m-HfO2, scandium-on-hafnium substitution next to a silicon-on-hafnium substitution, lowest formation energy configuration for each q; HSE (remark: not checked against measurements); (-1/-2) CTL above the VBM 4.84 eV; pressure derivative of the (-1/-2) level position above the valence-band maximum 26 meV/GPa; pressure dependence of the (-1/-2) level depth below E_C, d(E_C − E_T)/dP -26 meV/GPa